Calculated properties

[PBEsol ΔSCF on r2SCAN+rVV10 geometries] bare monoclinic HfO2(001), surface Hf atom (bonded to 6 O; 0.9 Å below the adsorbate-free surface's top heavy atom) beside intact adsorbed SiF4, coverage 0.95 per nm² (remark: its lab check passed, but had no case like this; the surface is metastable, as it has a lower form; its calibration, in a metal, may not carry over; at best metastable, as a reacted form is lower; a bond of the surface opens; less sure for a transition metal in a compound): Hf 4f7/2 core ionization energy (relative to the vacuum level of the surface with no adsorbate, calibrated using one experimental peak) = 21.90 eV